DFT results

[r²SCAN] RuAl in Pm-3m, interstitial N-N pair, CsCl structure, 108-atom host supercell: N–N distance in the lowest-energy configuration found = 4.24 Å
[DD-r²SCAN] wurtzite ZnO in P63mc, Ni on Zn's site, net spin 3 μB at charge +1 and 2 μB at charge 0 (remark: such values missed their lab check): free-to-bound emission linewidth at 0 K (electron capture in charge state +1) = 0.57 eV
[HSE06 (relaxed in HSE06) + transition-state theory with r²SCAN prefactors] H at an interstitial site in amorphous In-Ga-Zn oxide (In:Ga:Zn = 1:1:2 at. ratio), simulation cell of 162 atoms, sample ID 6 (remark: a learned potential made the glass; the activation energy is too high, to judge by measurements): log10 of the defect diffusivity in cm²/s, charge +1, 100 °C = -16.7, log10 of the defect diffusivity in cm²/s, charge +1, 200 °C = -13.6, log10 of the defect diffusivity in cm²/s, charge +1, 300 °C = -11.5, log10 of the defect diffusivity in cm²/s, charge +1, 400 °C = -10.1
[r²SCAN ΔSCF on r²SCAN+rVV10 geometries] bare rutile TiO2(110), Mo atom (in F4Mo; bonded to 4 F, and to 2 O of the surface) of reacted MoF6 (split into F4MoO (with O from the slab, on O and Ti) and 2 × F (on Ti)), coverage 0.87 per nm² (remark: not checked against measurements; other products may be lower; less sure, as electrons probably drifted into a level that the hole pulls down; less sure for a transition metal in a compound): Mo 3d5/2 binding energy shift relative to Mo bonded to 6 F in gas-phase MoF6 = -4.67 eV, final-state contribution to the Mo 3d5/2 core-level shift relative to Mo bonded to 6 F in gas-phase MoF6 = -1.88 eV
[r²SCAN ΔSCF on r²SCAN+rVV10 geometries] hydroxylated α-Al2O3(0001) surface with 15.3 bridging OH groups per nm², O atom (in C10H14IrO4; bonded to C; accepting 2 H bonds from O) of the adsorbed product of the step O-H* + Ir(acac)3 → O-Ir(acac)2* + Hacac, coverage = 0.73/nm2 (remark: not checked against measurements; the product may have lower forms): core-level O 1s binding-energy shift (relative to O bonded to C and Ir in gaseous Ir(acac)3) = -2.52 eV, initial-state part of the O 1s shift (relative to O bonded to C and Ir in gaseous Ir(acac)3) = -2.01 eV
[r²SCAN] amorphous In-Ga-Zn-O (In:Ga:Zn = 1:3:2), Zn atom (bonded to 4 O and 1 H; to 4 O without the defect; 1.53 Å from the defect) at an O vacancy holding two H (charge +2; as one H on metal and a hydroxyl; the missing O was bonded to 2 Ga and 2 Zn; nearest metals Zn at 1.5 Å, Ga at 1.9 Å, Zn at 2.2 Å, Ga at 2.3 Å and Ga at 3.3 Å) (remark: such values missed their lab check; a learned potential made the glass): C_Q(⁶⁷Zn) = -19.4 MHz, asymmetry parameter of the nuclear quadrupole interaction = 0.61
[HSE] Si2N2O in Cmc21, Bi_Si center, ground-state structure at each charge state q (remark: not checked against measurements): variation in defect formation energy with Fermi level at the top of the valence band, charge state +1, isotropic volume change of -1.5% = 113 meV, variation in defect formation energy with Fermi level at the top of the valence band, charge state +1, isotropic volume change of +1.5% = -144 meV, E_form(ε_biax = -2%) − E_form(ε_biax = 0), (001) plane, q = +1, E_F = E_V = 166 meV, E_form(ε_biax = +2%) − E_form(ε_biax = 0), (001) plane, q = +1, E_F = E_V = -413 meV, formation energy change ΔE_form at the VBM for defect charge +1 (uniaxial stress ∥ [100], -1% strain) = 54 meV, formation energy change ΔE_form at the VBM for defect charge +1 (uniaxial stress ∥ [100], +1% strain) = -65 meV
[HISS] H_i close to the Ge(001)–GeO2 boundary, site in a-GeO2 at 0.3 Å from interface no. 2, coordinated by 1 O in the +1 state and by 1 O in the -1 state (remark: one site in one model; one charge is only metastable; the H stays a proton, with its electrons on the stack's own atoms; the same calculation in HSE06 missed its lab check): (+1/0) charge transition level above the Ge VBM = 1.04 eV